First-principles data

compound, symmetry, method, remark, result
Ca2MgIn, Cmcm, r2SCAN meta-GGA, -, field gradient Vzz (Ca) -1.01 ×10²¹ V/m²; field gradient's asymmetry (Ca) 0.84; quadrupole coupling size (Ca) 0.992 MHz; highest NQR line (Ca) 0.196 MHz; field gradient Vzz (Mg) -1.35 ×10²¹ V/m²; field gradient's asymmetry (Mg) 0.38
Ac2 Cs3 Se6 Tm1, C2/m, r2SCAN+rVV10, 4f levels left out, energy above hull 19 meV/atom; density 5.79 g/cm³; formation energy with spin-orbit coupling -2.046 eV/atom
Ag2 Ca1 F8 Ir1, P2/m, r2SCAN meta-GGA, -, field gradient Vzz (Ag) 5.45 ×10²¹ V/m²; field gradient's asymmetry (Ag) 0.07; field gradient Vzz (Ca) 3.83 ×10²¹ V/m²; field gradient's asymmetry (Ca) 0.93; quadrupole coupling size (Ca) 3.78 MHz; highest NQR line (Ca) 0.734 MHz
C10H9Cl2HgN3, P-1, HSE06 hybrid DFT, -, calculated least direct gap 3.63 eV; calculated band gap with spin-orbit coupling 3.46 eV; calculated least direct gap with spin-orbit coupling 3.63 eV